DFT results

formula & symmetry & functional & density [g/cm³] & energy above competing phases [meV/atom] & cohesive energy [eV/atom] & states at Fermi level [per eV per atom] \\
\hline
Nb1 Ni2 & I4/mmm & r2SCAN & 8.96 & 32 & 5.48 & 0.46 \\